Simulation summary

Ba6PtAu2O (barium platinum gold oxide) (P21/c, monoclinic) by r2SCAN -> electrons per atom (filled shells, Ba 5p) 6.0, band centre from the Fermi level (filled shells, Ba 5p) -14.22 eV, electrons per atom (filled shells, Pt 5d) 9.5, band centre from the Fermi level (filled shells, Pt 5d) -3.02 eV, electrons per atom (filled shells, Au 5d) 9.8, band centre from the Fermi level (filled shells, Au 5d) -4.50 eV
Sc3Bi2As (scandium bismuth arsenide) (Fddd, orthorhombic) by r2SCAN+rVV10 -> electrons per atom (filled shells, As 4s) 1.6, band centre from the Fermi level (filled shells, As 4s) -11.05 eV, electrons per atom (filled shells, As 4p) 4.1, band centre from the Fermi level (filled shells, As 4p) -3.04 eV